trigonal AlTaHf₅C₃ (space group P3m1) by HSE => theoretical band-gap energy 0.0 eV
rhombohedral RhCu₂I₆ (space group R3̄) by GGA-PBEsol => theoretical band-gap energy 0.0 eV
wolframite-type MnMoO4 (space group P2/c), -2.25% biaxial strain in the (001) plane by LC-ωPBE => theoretical band-gap energy 6.1 eV
trigonal HgPb₅Se₃Te₃ (space group P3m1) by LDA => theoretical band-gap energy 0.5 eV
CoPSe (space group P21/c), +2.4% biaxial strain in the (100) plane by HSEsol => theoretical band-gap energy 0.7 eV
MoRu2 (space group C2/m), +2% uniaxial strain along [100] by WC => theoretical band-gap energy 0.0 eV
orthorhombic CuPtNiTi (space group Pmmm), at p = 6 GPa by HSE => theoretical band-gap energy 0.0 eV
trigonal Ga₂Zn₂MgSr (space group P3̄m1), using the SrMgAg₂Ga₂ cell parameters by r²SCAN => theoretical band-gap energy 0.0 eV
cubic HfO₂ (space group Fm3̄m) by PBEsol+SOC => theoretical band-gap energy 3.7 eV; vs measured: HfO2 (phase not stated): band gap 5.65 eV (indirect)
C5H9F4Hg2NO2 (space group P1) by r²SCAN+D3(BJ) => theoretical band-gap energy 2.8 eV
Rb2SrCdBi2 (space group P-4m2) by HSEsol => theoretical band-gap energy 0.5 eV
monoclinic Ru₂Bi₃ScO₉ (space group C2/m) by HSE (remark: doubtful: the run may have ended in a false, metastable or unconverged electronic or spin state) => theoretical band-gap energy 0.0 eV